{"compound": "Zr2PdSb3", "space_group": "P-4m2", "method": "LDA", "formation energy from the elements [eV per atom]": -0.7}
{"compound": "BaRh3Sb2", "space_group": "C2/m", "method": "r2SCAN", "formation energy from the elements [eV per atom]": -0.6}
{"compound": "CdAl4Sb4Te", "space_group": "#160", "method": "r2SCAN", "formation energy from the elements [eV per atom]": -0.3}
{"compound": "TiMoN2", "space_group": "P-6m2", "method": "r2SCAN", "formation energy from the elements [eV per atom]": -1.2}
{"compound": "In32As24P8Cl", "space_group": "#44", "system": "non-spin-polarized", "method": "r²SCAN+rVV10", "formation energy from the elements [eV per atom]": -0.3}
{"compound": "La2ThB6C3", "space_group": "R-3m", "method": "r2SCAN", "formation energy from the elements [eV per atom]": -0.5}
{"compound": "ordered Ag4Zr0.875Ti0.125Se4", "space_group": "#121", "method": "HSEsol", "formation energy from the elements [eV per atom]": -0.6}
{"compound": "Pd16O", "space_group": "#217", "method": "r2SCAN", "formation energy from the elements [eV per atom]": 0.0}
{"compound": "AlSiS", "space_group": "R-3m", "method": "r²SCAN+D4", "formation energy from the elements [eV per atom]": -0.7}
{"compound": "Zr2CBi", "space_group": "P63/mmc", "system": "no spin", "method": "r2SCAN", "formation energy from the elements [eV per atom]": -0.8}
{"compound": "In18TiMo2O36", "space_group": "#1", "method": "r2SCAN", "formation energy from the elements [eV per atom]": -1.9}
{"compound": "Ag3SnTe4", "space_group": "#121", "method": "r2SCAN", "formation energy from the elements [eV per atom]": -0.1}